LAK ΔSCF on r²SCAN geometries run on amorphous In-Ga-Zn-O (In:Ga:Zn = 1:3:6), O atom (neighbours Ga at 1.82 Å (which has 4 O), Zn at 1.97 Å (5 O), In at 2.03 Å (6 O)), quenched, defect-free, sample ID 4 (remark: not checked against measurements; a learned potential made the glass) finished: O 1s core-level shift (CLS) from the mean O binding energy in the pristine film = -0.22 eV
LAK ΔSCF on r²SCAN geometries run on amorphous InGaZnO4 of low density (4.75 g/cm³), O atom (neighbours Ga at 1.87 Å (which has 4 O), Ga at 1.88 Å (4 O), Zn at 1.91 Å (4 O)), defect-free, quenched sample 5 (remark: not checked against measurements; a learned potential made the glass) finished: O 1s core-level shift (CLS) from the mean O binding energy in the pristine film = 0.84 eV
HSE06 ΔSCF on r²SCAN geometries run on monoclinic HfO2 (P2_1/c), Hf_i, charge 0, atom: O with 4 Hf at 2.08 to 2.30 Å, 3.2 Å from the defect (remark: such values missed their lab check) finished: O 1s core-level shift relative to the same site in the perfect crystal = -0.47 eV, ΔE_B(O 1s) relative to the perfect-crystal O site average = -0.21 eV
LAK ΔSCF on r²SCAN geometries run on amorphous ZrO2 between TiN(001) electrodes with 5.2 more O per nm², O atom (bonded to 3 Zr at 2.02 to 2.16 Å; 3.9 Å into the amorphous ZrO2 from the electrode's outer plane) in a stack (remark: atoms' shifts narrowly missed their lab check; one small model of the interface; the shift's zero is unsure by a few tenths of an eV) finished: O 1s BE shift (reference: mean peak position in amorphous ZrO2, 3–5.5 Å from the metal) = -0.07 eV
PBEsol ΔSCF on r²SCAN geometries run on alpha-quartz SiO2, Hf_Si–B_Si pair, charge -1, atom: O with 1 B at 1.46 Å and 1 Hf at 1.89 Å, 1.5 Å from the defect (remark: such values missed their lab check) finished: O 1s core-electron binding energy shift (ΔCEBE) relative to the pristine lattice = -2.87 eV
LAK ΔSCF on r²SCAN geometries run on amorphous In-Ga-Zn-O (In:Ga:Zn = 1:4:1), O atom (of a hydroxyl; neighbours Ga at 1.97 Å (which has 5 O), Ga at 2.03 Å (5 O); H at 0.976 Å; 0.98 Å from the defect) at interstitial H (charge +1; as a hydroxyl; nearest metals Ga at 2.5 Å, Ga at 2.5 Å, Ga at 2.7 Å, Ga at 2.7 Å and Ga at 2.8 Å) (remark: a learned potential made the glass; without the cell's charged background, about 0.2 eV higher per unit of positive charge) finished: O 1s core-level shift (CLS) from the mean O binding energy in the pristine film = 1.65 eV
r²SCAN ΔSCF on HSE06 geometries run on amorphous Al2O3/amorphous In3GaZn2O8 heterostructure, O atom (bonded to 1 H at 1.00 Å, 1 Al at 2.04 Å and 2 In at 2.16 to 2.48 Å; bonded to the added H; 0.7 Å into the amorphous In3GaZn2O8 from the interface) at an O vacancy with added 2 H (charge +3; spin moment 1 μB; 1.9 Å into the amorphous In3GaZn2O8 from the interface) in a stack (remark: atoms' shifts narrowly missed their lab check; one small model of the interface; the mean of any spin-split line; includes a wider rearrangement of the stack; the passivant doesn't stay bonded at the defect) finished: ΔBE (O 1s, same atom, with defect minus without) = 2.03 eV
HSE06 ΔSCF on r²SCAN geometries run on amorphous In-Ga-Zn-O (In:Ga:Zn = 2:1:1), O atom (neighbours Zn at 1.92 Å (which has 3 O), In at 2.10 Å (5 O), In at 2.12 Å (6 O); 2.68 Å from the defect) at interstitial H (charge -1; as H on metal; nearest metals Zn at 1.7 Å, Zn at 1.7 Å, In at 2.5 Å, Ga at 3.0 Å and Zn at 3.2 Å) (remark: not checked against measurements; a learned potential made the glass; usually not the lowest form at this charge; without the cell's charged background, about 0.2 eV higher per unit of positive charge) finished: O 1s core-level shift (CLS) from the mean O binding energy in the pristine film = -0.72 eV
HSE06 ΔSCF on r²SCAN geometries run on amorphous In-Ga-Zn-O (In:Ga:Zn = 10:1:1), O atom (neighbours In at 2.09 Å (which has 5 O), In at 2.15 Å (5 O), In at 2.31 Å (5 O), In at 2.51 Å (5 O); 2.47 Å from the defect) at an O vacancy (charge +2; the missing O was bonded to 4 In; nearest metals In at 2.2 Å, In at 2.5 Å, In at 2.6 Å, In at 2.6 Å and In at 3.7 Å) (remark: not checked against measurements; a learned potential made the glass; without the cell's charged background, about 0.2 eV higher per unit of positive charge) finished: O 1s core-level shift (CLS) from the mean O binding energy in the pristine film = 0.55 eV
HSE06 ΔSCF run on SiO2/Si(110), O atom (bonded to 1 H at 0.99 Å and 2 Si at 1.74 to 1.88 Å; bonded to the added H; 1.0 Å into the amorphous SiO2 from the interface) at interstitial H (charge +1; 1.3 Å into the amorphous SiO2 from the interface) in a stack (remark: atoms' shifts narrowly missed their lab check; one small model of the interface) finished: O 1s chemical shift from the average binding energy in the bulk-like region of the amorphous SiO2 in the absence of the defect = 2.20 eV
HSE06 ΔSCF run on amorphous HfO2/amorphous Al2O3 heterostructure, O atom (bonded to 3 Al at 1.79 to 2.19 Å and 1 Hf at 2.34 Å; 2.4 Å from the defect's centre; 1.5 Å into the amorphous Al2O3 from the interface) at an O vacancy (charge +2; 0.3 Å into the amorphous Al2O3 from the interface) in a stack (remark: atoms' shifts narrowly missed their lab check; one small model of the interface; includes a wider rearrangement of the stack; atoms move off their sites; the defect has rebonded away from its first site) finished: ΔBE (O 1s, same atom, with defect minus without) = 0.64 eV
HSE06 ΔSCF on r²SCAN geometries run on a-In-Zn-O (cation ratio In:Zn = 1:5), O atom (neighbours Zn at 2.03 Å (which has 3 O), Zn at 2.03 Å (5 O), Zn at 2.05 Å (4 O), Zn at 2.10 Å (4 O), Zn at 2.23 Å (5 O); 2.54 Å from the defect) at interstitial H (charge -1; as H on metal; nearest metals Zn at 1.6 Å, Zn at 1.7 Å, Zn at 2.4 Å, Zn at 2.6 Å and Zn at 3.1 Å) (remark: not checked against measurements; a learned potential made the glass; usually not the lowest form at this charge; without the cell's charged background, about 0.2 eV higher per unit of positive charge) finished: O 1s core-level shift (CLS) from the mean O binding energy in the pristine film = -0.50 eV
HSE06 ΔSCF run on amorphous SiO2 on β-Ga2O3(010), mean line of the regular O atoms inside the amorphous SiO2 in a stack (remark: one small model of the interface; includes this model's interface dipole) finished: O 1s XPS chemical shift from the mean line in the interior of the β-Ga2O3 layer = 1.02 eV
r²SCAN ΔSCF run on amorphous In-Ga-Zn-O (In:Ga:Zn = 5:1:6), O atom (neighbours Zn at 2.07 Å (which has 5 O), In at 2.12 Å (5 O), Zn at 2.13 Å (4 O), In at 2.19 Å (5 O); 2.44 Å from the defect) at an O vacancy holding one H (charge +1; as H on metal; the missing O was bonded to 1 In and 3 Zn; nearest metals Zn at 1.8 Å, In at 2.1 Å, Zn at 2.4 Å, Zn at 2.4 Å and In at 3.6 Å) (remark: not checked against measurements; a learned potential made the glass; without the cell's charged background, about 0.2 eV higher per unit of positive charge) finished: O 1s core-level shift (CLS) from the mean O binding energy in the pristine film = 0.04 eV
r²SCAN ΔSCF on r²SCAN+rVV10 geometries run on clean c-TaN(100) with a distorted structure, O atom (in C2H3O; bonded to C, and to Ta of the surface) of reacted acetic acid (split into C2H3O (on Ta) and OH (on Ta)), surface coverage 0.65 nm⁻² (remark: not checked against measurements; the thin slab distorts; the surface is metastable, as it has a lower form; the slab is probably too thin, so it may be 0.4 eV off; other products may be lower) finished: ΔE_B(O 1s) relative to C-bonded O in AcOH gas with the surface's pre-adsorption work function added = -3.38 eV, O 1s BE shift, initial-state part (adsorbate-free surface WF added, reference: O bonded to C in gas-phase AcOH) = 0.53 eV, O 1s final-state shift (screening part only) vs. C-bonded O in AcOH(g), after adding the adsorbate-free surface work function = -3.91 eV
HSE06 ΔSCF on r²SCAN geometries run on amorphous In-Ga-Zn-O (In:Ga:Zn = 1:1:4), O atom (neighbours Ga at 1.83 Å (which has 3 O), Zn at 1.99 Å (5 O), Zn at 2.07 Å (4 O), Zn at 2.14 Å (5 O); 2.78 Å from the defect) at interstitial H (charge -1; as H on metal; nearest metals Ga at 1.6 Å, Zn at 2.6 Å, Zn at 2.9 Å, Zn at 3.0 Å and Zn at 3.0 Å) (remark: not checked against measurements; a learned potential made the glass; usually not the lowest form at this charge; without the cell's charged background, about 0.2 eV higher per unit of positive charge) finished: O 1s core-level shift (CLS) from the mean O binding energy in the pristine film = -0.33 eV
HSE06 ΔSCF run on amorphous Al2O3/amorphous InGaZnO4 heterostructure, O atom (bonded to 1 Ga at 1.88 Å, 2 Zn at 2.04 to 2.06 Å and 1 In at 2.32 Å; 6.6 Å into the amorphous InGaZnO4 from the interface) in a stack (remark: atoms' shifts narrowly missed their lab check; one small model of the interface) finished: core-level shift (CLS) of O 1s from its mean binding energy at interior sites of the amorphous InGaZnO4 = 0.48 eV
PBEsol ΔSCF on r²SCAN+rVV10 geometries run on (2×1)-reconstructed Si(100) surface with one Si–OH and one Si–H per dimer, all Si–OH on the same side of the row, O atom (in C5H2F6O2; bonded to H and C; accepting an H bond from O, donating an H bond to O) of reacted hexafluoroacetylacetone (enol) (inserted into a surface Si-Si bond), surface coverage 0.85 nm⁻² (remark: not checked against measurements; other products may be lower) finished: core-level O 1s binding-energy shift (relative to O bonded to H and C in gaseous Hhfac) = -2.16 eV
HSE06 ΔSCF run on amorphous Al2O3/amorphous InGaZn4O7 heterostructure, O atom (bonded to 3 Zn at 1.91 to 2.06 Å and 1 In at 2.15 Å; 4.7 Å from the defect's centre; 2.8 Å into the amorphous InGaZn4O7 from the interface) at Si on Zn's site with added H (charge +1; 2.6 Å into the amorphous InGaZn4O7 from the interface) in a stack (remark: atoms' shifts narrowly missed their lab check; one small model of the interface; includes a wider rearrangement of the stack) finished: O 1s chemical shift from the average binding energy in the bulk-like region of the amorphous InGaZn4O7 in the absence of the defect = -0.12 eV
HSE06 ΔSCF run on amorphous Y2O3/amorphous SiO2 heterostructure, O atom (bonded to 4 Y at 2.26 to 2.38 Å; 5.4 Å into the amorphous Y2O3 from the interface) in a stack (remark: atoms' shifts narrowly missed their lab check; one small model of the interface) finished: core-level shift (CLS) of O 1s from its mean binding energy at interior sites of the amorphous Y2O3 = 0.07 eV
LAK ΔSCF on r²SCAN geometries run on amorphous In-Ga-Zn oxide (In:Ga:Zn = 3:1:2), O atom (neighbours Ga at 1.91 Å (which has 4 O), In at 2.14 Å (5 O), In at 2.14 Å (5 O); 2.58 Å from the defect) at an O vacancy (charge +2; the missing O was bonded to 3 In; nearest metals In at 2.1 Å, In at 2.2 Å, In at 2.6 Å, In at 2.7 Å and Zn at 3.6 Å) (remark: not checked against measurements; a learned potential made the glass; without the cell's charged background, about 0.2 eV higher per unit of positive charge) finished: O 1s core-level shift (CLS) from the mean O binding energy in the pristine film = 0.74 eV
LAK ΔSCF on r²SCAN geometries run on amorphous Ga-Zn oxide (Ga:Zn = 2:1), O atom (neighbours Zn at 1.88 Å (which has 4 O), Zn at 1.91 Å (4 O), Zn at 1.95 Å (5 O); 2.32 Å from the defect) at an O vacancy (charge 0; the missing O was bonded to 2 Ga and 2 Zn; nearest metals Ga at 1.4 Å, Ga at 1.6 Å, Zn at 2.1 Å, Zn at 2.6 Å and Ga at 3.4 Å) (remark: not checked against measurements; a learned potential made the glass) finished: O 1s core-level shift (CLS) from the mean O binding energy in the pristine film = -1.37 eV
PBEsol ΔSCF on r²SCAN geometries run on TiN(111)/orthorhombic Hf0.5Zr0.5O2/TiN(111) stack with 5.6 additional O atoms per nm², O atom (bonded to 2 Hf at 2.10 to 2.20 Å and 2 Ti at 2.23 to 2.41 Å; 2.3 Å from the defect's centre; 1.5 Å into the orthorhombic Hf0.5Zr0.5O2 from the electrode's outer plane that the polarization points towards) at a Ti vacancy (in the electrode's outer plane that the polarization points towards) in a stack (remark: atoms' shifts narrowly missed their lab check; one small model of the interface; the oxide has a head-to-head domain wall) finished: ΔBE (O 1s, same atom, with defect minus without) = -0.46 eV, initial-state part of the defect-induced O 1s BE shift (same atom, with vs. without the defect) = -0.53 eV, core-hole screening contribution to the O 1s shift with respect to the same atom in the absence of the defect = 0.07 eV
PBEsol ΔSCF on HSE06 geometries run on model 3 of a 4H-SiC slab with SiO2-covered polar surfaces, O atom (bonded to 2 Si at 1.61 to 1.66 Å with an angle of 145°; 3.6 Å from the defect's centre; 1.6 Å into the amorphous SiO2 from the interface at the C face (000-1) of 4H-SiC) at interstitial C (charge 0; 0.4 Å into the amorphous SiO2 from the interface at the C face (000-1) of 4H-SiC) in a stack (remark: atoms' shifts narrowly missed their lab check; one small model of the interface; a lower structure may be missing) finished: O 1s chemical shift from the average binding energy in the bulk-like region of the amorphous SiO2 in the absence of the defect = -1.23 eV, initial-state (IS) core-level shift ΔE_IS of O 1s, with the mean binding energy inside the defect-free amorphous SiO2 taken as zero = -0.52 eV, O 1s CLS, screening part (ref. mean line inside defect-free a-SiO2) = -0.71 eV